1. (101)-oriented α-cristobalite SiO₂ with a single-silanol surface concentration of 4.9 × 10¹⁴ cm⁻², C atom (in C9H21HfO3; bonded to 3 H and C; one of 6 alike) of the adsorbed product of the step O-H* + Hf(OiPr)4 → O-Hf(OiPr)3* + iPrOH, coverage 0.61 per nm²: PBEsol ΔSCF on r2SCAN+rVV10 geometries (remark: not checked against measurements; the product may have lower forms) core-level C 1s binding-energy shift (relative to C bonded to 3 H and C in gaseous Hf(OiPr)4) 0.05 eV